Relaxed structures from a DFT study of Zn(C2H5)2 adsorbed on Ru(0001) precovered with 2.5 acac per nm²

They can include metastable forms and reference structures, such as a clean host or a free molecule. Learned potentials proposed many of the starting structures, and made any amorphous part.

A slab (C24H38O8Ru100Zn), relaxed in rev-vdW-DF2 with the first 50 atoms held:
171
Lattice="13.5531 0 0 -6.7765 11.7373 0 0 0 27.5" pbc="T T F"
Ru 0 1.565 6
Ru 2.711 1.565 6
Ru 5.421 1.565 6
Ru 8.132 1.565 6
Ru 10.842 1.565 6
Ru -1.355 3.912 6
Ru 1.355 3.912 6
Ru 4.066 3.912 6
Ru 6.777 3.912 6
Ru 9.487 3.912 6
Ru -2.711 6.26 6
Ru 0 6.26 6
Ru 2.711 6.26 6
Ru 5.421 6.26 6
Ru 8.132 6.26 6
Ru -4.066 8.607 6
Ru -1.355 8.607 6
Ru 1.355 8.607 6
Ru 4.066 8.607 6
Ru 6.776 8.607 6
Ru -5.421 10.955 6
Ru -2.711 10.955 6
Ru 0 10.955 6
Ru 2.711 10.955 6
Ru 5.421 10.955 6
Ru 1.355 0.782 8.138
Ru 4.066 0.782 8.138
Ru 6.777 0.782 8.138
Ru 9.487 0.782 8.138
Ru 12.198 0.782 8.138
Ru 0 3.13 8.138
Ru 2.711 3.13 8.138
Ru 5.421 3.13 8.138
Ru 8.132 3.13 8.138
Ru 10.843 3.13 8.138
Ru -1.355 5.477 8.138
Ru 1.355 5.477 8.138
Ru 4.066 5.477 8.138
Ru 6.777 5.477 8.138
Ru 9.487 5.477 8.138
Ru -2.711 7.825 8.138
Ru 0 7.825 8.138
Ru 2.711 7.825 8.138
Ru 5.421 7.825 8.138
Ru 8.132 7.825 8.138
Ru -4.066 10.172 8.138
Ru -1.355 10.172 8.138
Ru 1.355 10.172 8.138
Ru 4.066 10.172 8.138
Ru 6.777 10.172 8.138
Ru -0.004 6.257 10.244
Ru 2.696 6.251 10.248
Ru 0.009 1.567 10.276
Ru 2.707 1.559 10.273
Ru 5.418 1.569 10.292
Ru 8.132 1.561 10.276
Ru 10.846 1.57 10.265
Ru -1.356 3.916 10.279
Ru 1.349 3.908 10.271
Ru 4.067 3.905 10.291
Ru 6.779 3.904 10.29
Ru 9.482 3.904 10.287
Ru -2.708 6.255 10.256
Ru 5.427 6.262 10.275
Ru 8.13 6.258 10.258
Ru -4.083 8.607 10.265
Ru -1.346 8.613 10.27
Ru 1.357 8.624 10.279
Ru 4.058 8.61 10.282
Ru 6.781 8.6 10.277
Ru -2.71 10.95 10.276
Ru -5.423 10.951 10.276
Ru 0.017 10.951 10.281
Ru 2.714 10.953 10.274
Ru 5.433 10.952 10.278
Ru 4.071 0.732 12.326
Ru 6.755 0.767 12.343
Ru 9.514 0.781 12.331
Ru 12.207 0.765 12.298
Ru 2.677 3.112 12.34
Ru 10.852 3.161 12.313
Ru -1.343 5.51 12.319
Ru 4.027 5.478 12.31
Ru 6.797 5.5 12.329
Ru 9.561 5.491 12.311
Ru -2.697 7.835 12.311
Ru -0.03 7.816 12.325
Ru 2.679 7.793 12.326
Ru -4.037 10.145 12.316
Ru -1.368 10.131 12.336
Ru 4.104 10.16 12.332
Ru 6.775 10.171 12.319
Ru 8.138 3.135 12.362
Ru -0.025 3.16 12.356
Ru 5.432 3.157 12.371
Ru 1.372 5.515 12.361
Ru 5.412 7.832 12.352
Ru 1.345 0.735 12.457
Ru 8.162 7.837 12.48
Ru 1.358 10.157 12.494
C 2.519 6.18 14.08
H 2.752 7.307 14.209
O 9.495 0.486 14.347
H 3.55 5.71 14.263
O 7.102 5.759 14.311
O 6.641 0.72 14.447
H 4.42 0.895 14.436
C 2.293 1.484 14.42
O 2.482 2.803 14.351
O -0.378 2.879 14.448
O 8.488 3.097 14.376
O 5.413 3.35 14.393
C 8.085 6.665 14.384
C 2.457 10.912 14.408
O 5.394 7.881 14.5
Zn -1.434 8.351 14.508
H 4.536 10.228 14.485
C 0.973 0.91 14.647
H 9.773 5.28 14.62
C 7.753 8.107 14.598
C 1.087 10.432 14.65
C 3.467 0.725 14.999
C -0.159 1.739 14.97
C 3.57 10.121 15.044
C 9.313 6.162 15.117
C 6.42 8.256 15.128
H 8.527 8.653 15.147
H -3.493 11.384 15.096
H -5.799 11.669 15.134
H -3.473 6.936 15.216
H 3.342 9.059 15.168
H 1.059 9.504 15.232
C 0.221 11.486 15.155
H 1.451 4.754 15.34
C 1.674 5.83 15.319
H 0.721 6.377 15.291
H 11.445 1.097 15.553
C 8.209 3.139 15.62
C 5.714 3.591 15.603
H 3.691 1.16 15.993
C 12.427 1.28 16.023
H 3.775 10.579 16.032
H 10.289 3.399 16.107
H 3.635 3.773 16.127
H 8.993 5.818 16.12
C 6.963 3.38 16.212
H 4.595 5.262 16.288
H 2.204 6.096 16.253
H 12.766 0.369 16.533
C 9.393 2.928 16.536
C 4.605 4.169 16.451
C -1.452 8.131 16.495
H 9.595 1.847 16.596
C 6.271 8.7 16.559
C -0.094 11.532 16.621
H -1.509 7.041 16.663
H 6.716 9.7 16.693
H 5.9 0.533 16.832
H 12.293 2.086 16.76
H -0.467 8.437 16.888
H -3.572 8.464 16.935
H 5.218 8.719 16.861
H -0.375 10.542 17.001
H -2.592 9.928 17.062
H 7.599 0.103 17.155
H 6.83 8.015 17.218
C -2.584 8.842 17.245
H 6.979 3.5 17.297
H 9.213 3.315 17.548
H 4.766 3.99 17.523
H -2.52 8.698 18.339

A slab (C24H38O8Ru100Zn), relaxed in rev-vdW-DF2 with the first 50 atoms held:
171
Lattice="13.5531 0 0 -6.7765 11.7373 0 0 0 27.5" pbc="T T F"
Ru 0 1.565 6
Ru 2.711 1.565 6
Ru 5.421 1.565 6
Ru 8.132 1.565 6
Ru 10.842 1.565 6
Ru -1.355 3.912 6
Ru 1.355 3.912 6
Ru 4.066 3.912 6
Ru 6.777 3.912 6
Ru 9.487 3.912 6
Ru -2.711 6.26 6
Ru 0 6.26 6
Ru 2.711 6.26 6
Ru 5.421 6.26 6
Ru 8.132 6.26 6
Ru -4.066 8.607 6
Ru -1.355 8.607 6
Ru 1.355 8.607 6
Ru 4.066 8.607 6
Ru 6.776 8.607 6
Ru -5.421 10.955 6
Ru -2.711 10.955 6
Ru 0 10.955 6
Ru 2.711 10.955 6
Ru 5.421 10.955 6
Ru 1.355 0.782 8.138
Ru 4.066 0.782 8.138
Ru 6.777 0.782 8.138
Ru 9.487 0.782 8.138
Ru 12.198 0.782 8.138
Ru 0 3.13 8.138
Ru 2.711 3.13 8.138
Ru 5.421 3.13 8.138
Ru 8.132 3.13 8.138
Ru 10.843 3.13 8.138
Ru -1.355 5.477 8.138
Ru 1.355 5.477 8.138
Ru 4.066 5.477 8.138
Ru 6.777 5.477 8.138
Ru 9.487 5.477 8.138
Ru -2.711 7.825 8.138
Ru 0 7.825 8.138
Ru 2.711 7.825 8.138
Ru 5.421 7.825 8.138
Ru 8.132 7.825 8.138
Ru -4.066 10.172 8.138
Ru -1.355 10.172 8.138
Ru 1.355 10.172 8.138
Ru 4.066 10.172 8.138
Ru 6.777 10.172 8.138
Ru 2.716 6.253 10.249
Ru 4.082 8.614 10.248
Ru -0.009 1.566 10.29
Ru 2.715 1.559 10.272
Ru 5.42 1.562 10.268
Ru 8.127 1.573 10.27
Ru 10.844 1.569 10.277
Ru -1.356 3.907 10.284
Ru 1.352 3.905 10.28
Ru 4.077 3.901 10.269
Ru 6.776 3.907 10.278
Ru 9.488 3.919 10.272
Ru -2.711 6.268 10.272
Ru 0.005 6.259 10.265
Ru 5.418 6.251 10.255
Ru 8.13 6.265 10.281
Ru -4.062 8.605 10.268
Ru -1.354 8.607 10.296
Ru 1.345 8.612 10.25
Ru 6.785 8.615 10.275
Ru -2.722 10.944 10.298
Ru 2.716 10.948 10.264
Ru -5.421 10.952 10.277
Ru -0.009 10.96 10.272
Ru 5.416 10.957 10.31
Ru 1.361 0.749 12.31
Ru 6.816 0.791 12.308
Ru 9.464 0.79 12.338
Ru 2.715 3.134 12.332
Ru 8.132 3.175 12.313
Ru -1.379 5.493 12.325
Ru 1.385 5.485 12.323
Ru 4.11 5.508 12.306
Ru 6.787 5.495 12.32
Ru 9.47 5.467 12.315
Ru 2.736 7.821 12.303
Ru 5.433 7.805 12.313
Ru 8.082 7.816 12.335
Ru 1.407 10.186 12.319
Ru 6.754 10.156 12.325
Ru 4.068 0.812 12.357
Ru 12.221 0.767 12.433
Ru 0.002 3.13 12.353
Ru 10.831 3.148 12.351
Ru -2.735 7.819 12.363
Ru 0.038 7.813 12.382
Ru 4.039 10.134 12.367
Ru -1.331 10.174 12.355
Ru 5.471 3.152 12.479
Ru -4.106 10.178 12.487
O 2.395 9.765 14.116
H 9.016 0.765 14.253
O 1.376 5.662 14.34
C 2.266 8.382 14.33
O 4.357 1.164 14.366
C 11.1 1.562 14.438
C 5.374 2.047 14.417
O 10.901 2.87 14.383
O 2.752 3.37 14.417
H -1.323 5.305 14.4
O -3.131 8.021 14.365
C -4.088 8.966 14.437
O 0.101 3 14.45
C 0.46 6.609 14.505
C 0.829 7.984 14.474
O -1.33 10.267 14.477
C 12.423 0.98 14.643
C 5.102 3.493 14.602
C -3.714 10.375 14.608
H 6.936 0.551 14.733
H 7.76 7.597 14.67
C 9.932 0.759 14.932
H 0.151 8.709 14.943
C -0.041 1.857 14.98
C -0.851 6.108 15.043
H 12.427 0.001 15.129
C 6.602 1.528 15.138
H 7.426 2.252 15.099
C 3.758 3.756 15.061
H 5.895 4.032 15.13
C 8.202 8.502 15.139
C -2.363 10.554 15.131
H -4.467 10.961 15.142
H 9.496 5.471 15.166
H -1.583 6.903 15.224
H 4.25 8.245 15.173
H 7.433 9.286 15.176
H 3.386 11.45 15.153
C 3.226 7.905 15.4
H 3.216 6.811 15.453
H 8.488 4.079 15.556
H 1.943 1.445 15.663
H 9.529 1.273 15.824
C 8.972 4.967 15.999
H -0.636 5.528 15.961
C 0.921 1.479 16.076
H 6.338 1.349 16.198
H 8.482 8.204 16.17
H 8.173 5.651 16.33
C 3.54 4.311 16.44
H 2.924 8.314 16.385
H 0.662 0.522 16.546
H 2.517 4.697 16.534
C -2.228 10.857 16.597
H 4.273 5.098 16.669
H 4.037 0.067 16.827
H 0.914 2.277 16.836
H 10.616 3.805 16.794
H -1.173 10.916 16.89
C 9.924 4.592 17.142
H 3.694 3.5 17.175
H -2.722 10.064 17.182
H -1.293 8.241 17.586
H 0.606 6.564 17.675
Zn -2.504 6.052 17.776
H 9.362 4.162 17.989
C -1.281 7.46 18.364
C 0.165 6.988 18.592
H 0.824 7.816 18.904
H -1.674 7.932 19.28
H 0.229 6.213 19.372

A slab (C24H38O8Ru100Zn), relaxed in rev-vdW-DF2 with the first 50 atoms held:
171
Lattice="13.5531 0 0 -6.7765 11.7373 0 0 0 27.5" pbc="T T F"
Ru 0 1.565 6
Ru 2.711 1.565 6
Ru 5.421 1.565 6
Ru 8.132 1.565 6
Ru 10.842 1.565 6
Ru -1.355 3.912 6
Ru 1.355 3.912 6
Ru 4.066 3.912 6
Ru 6.777 3.912 6
Ru 9.487 3.912 6
Ru -2.711 6.26 6
Ru 0 6.26 6
Ru 2.711 6.26 6
Ru 5.421 6.26 6
Ru 8.132 6.26 6
Ru -4.066 8.607 6
Ru -1.355 8.607 6
Ru 1.355 8.607 6
Ru 4.066 8.607 6
Ru 6.776 8.607 6
Ru -5.421 10.955 6
Ru -2.711 10.955 6
Ru 0 10.955 6
Ru 2.711 10.955 6
Ru 5.421 10.955 6
Ru 1.355 0.782 8.138
Ru 4.066 0.782 8.138
Ru 6.777 0.782 8.138
Ru 9.487 0.782 8.138
Ru 12.198 0.782 8.138
Ru 0 3.13 8.138
Ru 2.711 3.13 8.138
Ru 5.421 3.13 8.138
Ru 8.132 3.13 8.138
Ru 10.843 3.13 8.138
Ru -1.355 5.477 8.138
Ru 1.355 5.477 8.138
Ru 4.066 5.477 8.138
Ru 6.777 5.477 8.138
Ru 9.487 5.477 8.138
Ru -2.711 7.825 8.138
Ru 0 7.825 8.138
Ru 2.711 7.825 8.138
Ru 5.421 7.825 8.138
Ru 8.132 7.825 8.138
Ru -4.066 10.172 8.138
Ru -1.355 10.172 8.138
Ru 1.355 10.172 8.138
Ru 4.066 10.172 8.138
Ru 6.777 10.172 8.138
Ru 0.002 1.563 10.266
Ru 2.708 1.552 10.267
Ru 5.42 1.571 10.293
Ru 8.132 1.552 10.275
Ru 10.845 1.566 10.281
Ru -1.362 3.921 10.263
Ru 1.357 3.896 10.256
Ru 4.048 3.909 10.272
Ru 6.777 3.906 10.265
Ru 9.483 3.92 10.28
Ru 0.002 6.247 10.28
Ru 2.706 6.248 10.278
Ru -2.715 6.253 10.273
Ru 5.42 6.273 10.274
Ru 8.143 6.261 10.252
Ru -4.072 8.61 10.257
Ru -1.344 8.605 10.285
Ru 1.367 8.622 10.279
Ru 4.07 8.607 10.291
Ru 6.766 8.6 10.293
Ru 0.012 10.949 10.283
Ru 2.715 10.95 10.281
Ru -5.427 10.956 10.275
Ru -2.705 10.954 10.265
Ru 5.431 10.957 10.27
Ru 4.072 0.747 12.309
Ru 6.75 0.775 12.347
Ru 9.502 0.788 12.337
Ru 12.216 0.783 12.309
Ru 8.123 3.108 12.334
Ru 10.852 3.149 12.311
Ru -0.034 3.171 12.334
Ru 5.371 3.154 12.331
Ru 4.094 5.433 12.326
Ru -1.363 5.487 12.33
Ru 6.835 5.482 12.299
Ru 2.712 7.777 12.321
Ru -2.702 7.862 12.327
Ru 8.167 7.867 12.316
Ru -4.046 10.143 12.317
Ru -1.386 10.139 12.325
Ru 6.801 10.144 12.319
Ru 2.667 3.084 12.352
Ru 1.344 5.535 12.36
Ru -0.003 7.81 12.358
Ru 5.416 7.79 12.394
Ru 1.337 10.171 12.443
Ru 4.116 10.163 12.355
Ru 1.337 0.729 12.461
Ru 9.537 5.485 12.506
O 4.761 4.517 14.125
C 1.585 6.746 14.154
O 7.241 5.557 14.269
H 2.531 7.389 14.267
H 4.58 10.212 14.282
O 9.452 0.551 14.37
C 2.13 1.331 14.415
O 2.486 2.624 14.351
O -0.358 3.041 14.44
O 8.167 2.995 14.429
C 8.512 5.949 14.409
H 0.763 7.469 14.432
C 2.464 10.977 14.398
O 6.569 0.644 14.457
Zn -1.567 7.202 14.523
O 5.274 7.662 14.484
C 0.713 0.912 14.578
C 9.559 4.909 14.623
C 1.127 10.415 14.63
H 4.147 0.593 14.748
H 8.012 8.043 14.735
C 3.627 10.176 14.913
C -0.279 1.882 14.96
C 8.983 3.669 15.102
H 2.456 4.947 15.062
H 3.383 9.13 15.111
H -3.915 11.133 15.121
C 0.107 11.336 15.085
H -6.173 11.679 15.072
C 3.128 0.463 15.16
H 10.415 5.254 15.205
C 8.624 7.242 15.2
H 1.141 9.465 15.174
H 0.722 5.108 15.306
C 1.662 5.675 15.257
H -3.901 7.608 15.296
C 5.013 4.654 15.385
H 11.319 1.377 15.642
H 5.974 2.759 15.576
C 5.252 7.191 15.667
H 3.984 10.666 15.838
C 12.317 1.575 16.076
H 4.28 2.797 16.097
C 5.225 3.361 16.115
C 5.071 5.861 16.096
H 3.167 0.792 16.217
H 1.849 6.136 16.244
H 8.204 7.059 16.208
H -1.406 10.337 16.201
H -1.072 5.658 16.436
H 6.015 9.088 16.359
C -0.599 11.069 16.384
C 9.175 3.278 16.542
C -1.451 6.695 16.461
H 12.628 0.704 16.669
H 9.069 2.191 16.654
H -1.323 2.458 16.727
H 5.725 0.256 16.765
C 5.493 8.214 16.772
H 10.142 3.621 16.931
H -2.479 6.638 16.856
H 0.403 7.768 16.976
H 8.382 3.771 17.133
H 0.078 10.632 17.131
H 5.548 3.518 17.152
H 5.147 5.73 17.177
H 4.535 8.551 17.2
C -0.593 7.553 17.395
H 6.087 7.788 17.593
H -1.074 8.519 17.602
H -0.428 7.062 18.37

A slab (C24H38O8Ru100Zn), relaxed in rev-vdW-DF2 with the first 50 atoms held:
171
Lattice="13.5531 0 0 -6.7765 11.7373 0 0 0 27.5" pbc="T T F"
Ru 0 1.565 6
Ru 2.711 1.565 6
Ru 5.421 1.565 6
Ru 8.132 1.565 6
Ru 10.842 1.565 6
Ru -1.355 3.912 6
Ru 1.355 3.912 6
Ru 4.066 3.912 6
Ru 6.777 3.912 6
Ru 9.487 3.912 6
Ru -2.711 6.26 6
Ru 0 6.26 6
Ru 2.711 6.26 6
Ru 5.421 6.26 6
Ru 8.132 6.26 6
Ru -4.066 8.607 6
Ru -1.355 8.607 6
Ru 1.355 8.607 6
Ru 4.066 8.607 6
Ru 6.776 8.607 6
Ru -5.421 10.955 6
Ru -2.711 10.955 6
Ru 0 10.955 6
Ru 2.711 10.955 6
Ru 5.421 10.955 6
Ru 1.355 0.782 8.138
Ru 4.066 0.782 8.138
Ru 6.777 0.782 8.138
Ru 9.487 0.782 8.138
Ru 12.198 0.782 8.138
Ru 0 3.13 8.138
Ru 2.711 3.13 8.138
Ru 5.421 3.13 8.138
Ru 8.132 3.13 8.138
Ru 10.843 3.13 8.138
Ru -1.355 5.477 8.138
Ru 1.355 5.477 8.138
Ru 4.066 5.477 8.138
Ru 6.777 5.477 8.138
Ru 9.487 5.477 8.138
Ru -2.711 7.825 8.138
Ru 0 7.825 8.138
Ru 2.711 7.825 8.138
Ru 5.421 7.825 8.138
Ru 8.132 7.825 8.138
Ru -4.066 10.172 8.138
Ru -1.355 10.172 8.138
Ru 1.355 10.172 8.138
Ru 4.066 10.172 8.138
Ru 6.777 10.172 8.138
Ru 0.002 1.563 10.266
Ru 2.708 1.552 10.267
Ru 5.42 1.571 10.293
Ru 8.132 1.552 10.275
Ru 10.845 1.566 10.281
Ru -1.362 3.921 10.263
Ru 1.357 3.896 10.257
Ru 4.048 3.909 10.272
Ru 6.777 3.906 10.265
Ru 9.483 3.92 10.28
Ru 0.002 6.247 10.28
Ru 2.706 6.248 10.278
Ru -2.714 6.253 10.273
Ru 5.42 6.273 10.274
Ru 8.143 6.261 10.252
Ru -4.071 8.61 10.257
Ru -1.344 8.605 10.285
Ru 1.367 8.622 10.279
Ru 4.07 8.607 10.291
Ru 6.767 8.601 10.293
Ru 0.012 10.95 10.283
Ru 2.715 10.95 10.282
Ru -5.426 10.956 10.275
Ru -2.705 10.954 10.265
Ru 5.431 10.957 10.27
Ru 4.072 0.747 12.309
Ru 6.75 0.776 12.347
Ru 9.502 0.787 12.338
Ru 12.216 0.782 12.309
Ru 8.124 3.108 12.335
Ru 10.852 3.149 12.311
Ru -0.034 3.17 12.335
Ru 5.371 3.155 12.331
Ru 4.095 5.433 12.326
Ru -1.362 5.487 12.331
Ru 6.836 5.482 12.3
Ru 2.713 7.777 12.32
Ru -2.702 7.862 12.326
Ru 8.167 7.867 12.316
Ru -4.046 10.143 12.316
Ru -1.386 10.139 12.326
Ru 6.802 10.144 12.319
Ru 2.667 3.084 12.351
Ru 1.344 5.534 12.36
Ru -0.003 7.81 12.357
Ru 5.417 7.79 12.393
Ru 1.337 10.171 12.443
Ru 4.116 10.162 12.355
Ru 1.337 0.728 12.461
Ru 9.537 5.486 12.504
O 4.762 4.519 14.125
C 1.588 6.741 14.155
O 7.243 5.556 14.269
H 2.534 7.386 14.266
H 4.576 10.208 14.284
O 9.452 0.55 14.371
C 2.132 1.331 14.414
O 2.486 2.624 14.351
O -0.357 3.038 14.441
O 8.172 2.996 14.429
C 8.514 5.95 14.408
H 0.766 7.464 14.432
C 2.462 10.975 14.398
O 6.568 0.648 14.456
Zn -1.563 7.22 14.526
O 5.277 7.663 14.483
C 0.716 0.91 14.579
C 9.562 4.912 14.621
C 1.123 10.416 14.629
H 4.151 0.597 14.749
H 8.013 8.044 14.734
C 3.622 10.172 14.914
C -0.276 1.879 14.961
C 8.989 3.67 15.101
H 2.457 4.94 15.062
H 3.376 9.126 15.11
H -3.908 11.134 15.12
C 0.106 11.34 15.085
H -6.168 11.677 15.073
C 3.131 0.464 15.16
H 10.42 5.258 15.202
C 8.625 7.243 15.198
H 1.136 9.467 15.175
H 0.724 5.108 15.312
C 1.666 5.671 15.259
H -3.9 7.61 15.294
C 5.015 4.656 15.385
H 11.324 1.37 15.644
H 5.975 2.761 15.577
C 5.256 7.194 15.666
H 3.979 10.66 15.84
C 12.321 1.571 16.079
H 4.281 2.8 16.098
C 5.226 3.363 16.116
C 5.075 5.863 16.095
H 3.169 0.793 16.217
H 1.86 6.132 16.245
H 8.206 7.06 16.207
H -1.391 10.333 16.213
H -1.072 5.671 16.433
H 6.017 9.091 16.357
C -0.593 11.078 16.388
C 9.185 3.279 16.54
C -1.445 6.71 16.462
H 12.634 0.701 16.671
H 9.084 2.191 16.651
H -1.32 2.453 16.729
H 5.718 0.262 16.759
C 5.497 8.216 16.771
H 10.15 3.626 16.928
H -2.473 6.658 16.86
H 0.417 7.771 16.975
H 8.389 3.766 17.132
H 0.089 10.657 17.138
H 5.548 3.521 17.154
H 5.151 5.733 17.176
H 4.539 8.553 17.2
C -0.579 7.558 17.397
H 6.093 7.792 17.591
H -1.054 8.525 17.613
H -0.411 7.06 18.369

A slab (C24H38O8Ru100Zn), relaxed in rev-vdW-DF2 with the first 50 atoms held:
171
Lattice="13.5531 0 0 -6.7765 11.7373 0 0 0 27.5" pbc="T T F"
Ru 0 1.565 6
Ru 2.711 1.565 6
Ru 5.421 1.565 6
Ru 8.132 1.565 6
Ru 10.842 1.565 6
Ru -1.355 3.912 6
Ru 1.355 3.912 6
Ru 4.066 3.912 6
Ru 6.777 3.912 6
Ru 9.487 3.912 6
Ru -2.711 6.26 6
Ru 0 6.26 6
Ru 2.711 6.26 6
Ru 5.421 6.26 6
Ru 8.132 6.26 6
Ru -4.066 8.607 6
Ru -1.355 8.607 6
Ru 1.355 8.607 6
Ru 4.066 8.607 6
Ru 6.776 8.607 6
Ru -5.421 10.955 6
Ru -2.711 10.955 6
Ru 0 10.955 6
Ru 2.711 10.955 6
Ru 5.421 10.955 6
Ru 1.355 0.782 8.138
Ru 4.066 0.782 8.138
Ru 6.777 0.782 8.138
Ru 9.487 0.782 8.138
Ru 12.198 0.782 8.138
Ru 0 3.13 8.138
Ru 2.711 3.13 8.138
Ru 5.421 3.13 8.138
Ru 8.132 3.13 8.138
Ru 10.843 3.13 8.138
Ru -1.355 5.477 8.138
Ru 1.355 5.477 8.138
Ru 4.066 5.477 8.138
Ru 6.777 5.477 8.138
Ru 9.487 5.477 8.138
Ru -2.711 7.825 8.138
Ru 0 7.825 8.138
Ru 2.711 7.825 8.138
Ru 5.421 7.825 8.138
Ru 8.132 7.825 8.138
Ru -4.066 10.172 8.138
Ru -1.355 10.172 8.138
Ru 1.355 10.172 8.138
Ru 4.066 10.172 8.138
Ru 6.777 10.172 8.138
Ru 0.014 1.573 10.273
Ru 2.713 1.559 10.258
Ru 5.431 1.563 10.28
Ru 8.125 1.568 10.257
Ru 10.852 1.573 10.253
Ru -1.358 3.913 10.325
Ru 1.339 3.904 10.279
Ru 4.063 3.904 10.274
Ru 6.764 3.917 10.253
Ru 9.485 3.906 10.273
Ru -2.709 6.263 10.287
Ru -0.007 6.258 10.29
Ru 2.716 6.259 10.282
Ru 5.415 6.262 10.271
Ru 8.118 6.271 10.268
Ru -4.062 8.611 10.282
Ru -1.361 8.605 10.28
Ru 1.359 8.596 10.284
Ru 4.068 8.596 10.277
Ru 6.773 8.605 10.288
Ru -5.412 10.95 10.255
Ru -2.723 10.963 10.267
Ru 0.009 10.954 10.271
Ru 2.703 10.951 10.261
Ru 5.431 10.957 10.267
Ru 4.089 0.801 12.308
Ru 9.507 0.78 12.33
Ru 12.174 0.774 12.29
Ru 2.747 3.093 12.299
Ru 5.417 3.109 12.311
Ru 8.154 3.156 12.336
Ru 4.083 5.429 12.338
Ru 6.795 5.467 12.301
Ru 0.005 7.833 12.344
Ru 2.747 7.813 12.341
Ru 8.121 7.846 12.312
Ru -1.377 10.198 12.314
Ru 1.364 10.176 12.338
Ru 4.103 10.21 12.322
Ru 6.788 10.18 12.3
Ru 1.335 0.787 12.445
Ru 6.784 0.78 12.412
Ru 0.006 3.078 12.389
Ru 10.772 3.106 12.361
Ru 1.373 5.444 12.36
Ru -1.369 5.471 12.399
Ru 9.441 5.495 12.353
Ru -2.724 7.844 12.354
Ru -4.076 10.205 12.383
Ru 5.467 7.809 12.462
O 9.16 2.752 14.12
H 2.013 5.557 14.157
H 8.848 5.62 14.262
O 3.114 7.795 14.343
C 9.015 1.369 14.36
C 1.19 1.678 14.434
O 0.214 2.616 14.403
O 4.354 5.229 14.449
O -2.753 7.655 14.421
O 0.011 7.664 14.388
C 4.374 8.223 14.417
O 1.275 10.38 14.358
H 3.917 10.381 14.378
C 0.76 0.247 14.458
C 7.57 0.989 14.496
C -0.081 6.366 14.506
H -1.422 10.095 14.47
O -4.238 10.369 14.52
C 0.388 11.359 14.523
C -1.351 5.68 14.59
C -2.62 6.362 14.556
C 5.495 7.319 14.662
H 13.258 0.185 14.77
H 2.859 3.033 14.833
C 1.147 5.611 14.916
H 6.911 1.721 14.983
H -1.337 4.669 15.007
C 9.719 5.607 15.01
C 5.295 5.926 14.956
C 4.502 9.62 14.968
H 6.363 7.772 15.149
H 5.544 9.948 15.059
C -0.938 10.904 15.083
C -5.167 10.975 15.112
H 3.191 1.326 15.23
C 2.411 2.101 15.228
H -1.653 11.726 15.218
H 10.979 1.113 15.26
H 0.925 4.593 15.254
H 9.908 4.564 15.285
H 6.796 4.478 15.426
C 9.916 0.953 15.507
H 1.684 6.214 15.668
H 9.266 6.169 15.846
H 2.97 11.64 15.768
C 6.172 5.223 15.954
H 4.002 9.65 15.953
H -0.762 10.38 16.041
H 2.104 2.312 16.272
H 9.678 1.573 16.392
H 6.822 5.909 16.512
H 1.56 9.294 16.555
C -5.393 10.664 16.565
H 5.533 4.661 16.653
H 7.106 10.398 16.741
H -4.741 9.842 16.887
H 5.879 1.991 17.163
H -5.193 11.56 17.176
H 8.235 2.817 17.486
C 1.753 9.236 17.637
H 2.687 9.787 17.84
H 1.951 8.175 17.872
C 6.389 1.816 18.127
Zn 0.144 11.675 18.224
C 7.523 2.834 18.326
H -0.33 9.211 18.264
H 7.144 3.867 18.405
C 0.588 9.79 18.471
H 5.616 1.958 18.904
H 8.101 2.637 19.242
H 0.787 9.651 19.548
